DFT results

Task: estimate the r2SCAN with independent particles and G0W0's gap, where absorption reaches 1 per μm result for SrY2O4 (space group Fd-3m) (gap: G0W0, wavelength: 589, thickness: 500) (remark: by direct transitions alone, 0.28 eV above the indirect gap).
Answer: photon energy at which absorption reaches 1 per μm 6.18 eV

Task: estimate the r2SCAN with independent particles and HSE06's gap, where absorption reaches 1 per μm result for tetragonal HfSi2PoO8 (space group I-4m2) (gap: HSE06, wavelength: 589, thickness: 500).
Answer: photon energy at which absorption reaches 1 per μm 5.31 eV